Simulation summary

EAM (force field) run on Ni3Cu5Pt6Co2 (No. 5) (remark: doubtful: the cell and its end members may not have kept one structure) finished: energy of mixing from CoPt3Ni4 and CoPt3Cu4 in the Imm2 structure = 0.273 meV/atom